Calculated properties

1. (100) tetragonal europium cobalt germanide EuCoGe3 surface [I4mm], 4.2 Å film: HSE06 (remark: doubtful) spin polarisation in the vicinity of the Fermi level 6.91 %
2. HfZr3NbN5 [I4mm], neutral Hf vacancy, 50-atom cell: vdW-DF2 (remark: doubtful: the cells may differ in a second way, such as a distortion that only some of them made, so their differences needn't come from the stated change) density of states N(E) averaged over approximately EF ± 0.4 eV 0.339 states/eV per atom